C10H10B2N4 (space group P21/m); r2SCAN+rVV10; effective electron mass in the b direction: 3.1 m0; effective mass of electrons at an angle of 14° to the normal of the ab plane: 6.8 m0; effective mass of electrons at an angle of 14° to the crystallographic a axis: 38 m0
Sc$_{2}$Ni$_{2}$Ga (space group Cmmm); r2SCAN; unscreened free-electron (Drude) plasma energy: 4.74 eV; minimum Drude plasma frequency over polarization directions: 2.77 eV; lowest volume plasmon energy E$_{p}$: 14.21 eV; plasmonic figure of merit −ε′/ε″ at 633 nm: 0.26; solar absorptance of an opaque sample: 40 %; luminous transmittance of a 10 nm thick film: 28 %
Ba$_{8}$Sr$_{3}$CaW$_{4}$O$_{24}$ (space group P$\bar{1}$); r2SCAN; electron effective mass m* along a direction tilted 15° from the reciprocal axis b*: 0.69 m0; electron effective mass at 9° from [101]: 0.82 m0; electron effective mass at 26° from [10$\bar{1}$]: 1.6 m0
BaRuIrB$_{2}$ (space group I$\bar{4}$m2); r2SCAN; plasma frequency: 3.49 eV; RMS Fermi velocity: 3.81 ×10⁵ m/s; product of electrical resistivity ρ and carrier mean free path λ: 17.9 ×10⁻¹⁶ Ω m²; ω$_{p}$,min: 1.37 eV; Drude plasma energy (maximum over directions): 4.17 eV; electrical resistivity times electron mean free path (ρ·λ) for transport along the best axis: 12.7 ×10⁻¹⁶ Ω m²
IrInSb (space group F$\bar{4}$3m); r2SCAN; real permittivity ε′ at 633 nm: -1.4; Im(ε) at 633 nm: 13
YbGa4Ge2 (space group I4cm); r2SCAN; interband ε$_{2}$ at 0.5 eV: 88; interband ε$_{2}$ at 0.75 eV: 60; interband ε$_{2}$ at 1 eV: 41; interband ε$_{2}$ at 1.25 eV: 33; interband ε$_{2}$ at 1.5 eV: 35; interband ε$_{2}$ at 2 eV: 31
Cr$_{2}$Mn$_{3}$Ga (space group P4/mmm); r2SCAN; absorption cross section per unit volume of a small sphere in water from 400 to 700 nm: 14 μm²/μm³; absorption cross section per unit volume of a small sphere in water from 700 to 1350 nm: 6.8 μm²/μm³
C$_{15}$H$_{17}$NO$_{2}$ (space group P$\bar{1}$); r2SCAN+rVV10; formation energy relative to the convex hull: 147 meV/atom; atomisation energy per atom: 4.91 eV per atom; density ρ: 1.35 g/cm^3